Crystal & Space group & Case & Method & Remark & Formation enthalpy [eV] \\
\hline
Li₂PNO₂ & #36 & neutral N self-interstitial (Nᵢ), 48-atom cell, μ_i = μ_i(pure element) & PBEsol & - & 4.1 \\
ordered Sc₀.₅In₀.₅N & #156 & neutral Sc on the In site (Sc_{In}) (site 1 of 3), 36-atom cell, μ_i = μ_i(pure element) & MACE-MPA-0 (machine-learned potential) & - & -4.4 \\
BaAl2 & Fd-3m & neutral Ba vacancy, 24-atom cell, Al-rich & LDA & doubtful: it includes the strain energy of another functional's geometry & 1.6 \\
CuCrS₂ & #160 & neutral H in an interstitial position (Hᵢ), 28-atom cell, μ_i = μ_i(pure element) & WC & doubtful: it includes the strain energy of another functional's geometry & 0.6 \\
ordered Sn₀.₅Si₀.₅C & #115 & neutral Sn-site vacancy (V_{Sn}), 32-atom cell, μ_i = μ_i(pure element) & LDA & doubtful: it includes the strain energy of another functional's geometry & 5.6 \\
ordered Mg₀.₅Zn₀.₅O & #156 & neutral Zn-site vacancy (V_{Zn}) (site 2 of 3), 36-atom cell, μ_i = μ_i(pure element) & MACE-MPA-0 (machine-learned potential) & - & 4.4 \\
ordered ZnS₀.₅Se₀.₅ & #156 & neutral S-site vacancy (V_{S}) (site 1 of 2), 32-atom cell, μ_i = μ_i(pure element) & r2SCAN+rVV10 & - & 4.3 \\
ordered AlP₀.₅As₀.₅ & #160 & neutral P on the As site (P_{As}), +4.5% biaxial strain in the (0001) plane (cubic {111}), 28-atom supercell, referenced to the pure elements & SevenNet-0 (machine-learned potential) & - & -0.2 \\
Si2SnGeO8 & Cmm2 & neutral Si vacancy (site 1 of 2), 24-atom cell, from the pure elements & LAK & doubtful: it includes the strain energy of another functional's geometry & 14.1 \\
ordered ZrGe₀.₅Si₀.₅S & #115 & neutral Ge-site vacancy (V_{Ge}), 24-atom cell, μ_i = μ_i(pure element) & WC & doubtful: it includes the strain energy of another functional's geometry & 2.0 \\
YAlO₃ & #74 & neutral Y-site vacancy (V_{Y}), 40-atom cell, μ_i = μ_i(pure element) & SevenNet-0 (machine-learned potential) & - & 11.6 \\
ordered InSe₀.₅S₀.₅ & #160 & neutral S on the Se site (S_{Se}), 28-atom cell, μ_i = μ_i(pure element) & PBE+D3(BJ) & - & -0.2 \\